Computed values

HSE06 run on gallium nitride (GaN), nearest-neighbor B_Ga–Li_Ga pair (remark: the host may rearrange around B_Ga–Li_Ga(+2); shallow levels aren't counted) finished: maximum stable charge = 2 e
HSE06 run on cubic yttrium oxide (Ia-3, cubic), nearest-neighbor Al_Y–Al_Y pair (remark: the host may rearrange around Al_Y–Al_Y(+2); shallow levels aren't counted) finished: maximum stable charge = 2 e